Calculations on a (10-10)-oriented AgIrLa2 surface (R-3m) (12.1 Å slab) with SevenNet-0 (machine-learned potential) (remark: doubtful: the cells may differ in a second way, such as a distortion that only some of them made, so their differences needn't come from the stated change) yield a surface energy γ of 0.54 J/m².
Calculations on VIr2 (I41/amd) with MACE-MPA-0 (machine-learned potential) yield an average volume per atom of 14.1 Å^3/atom.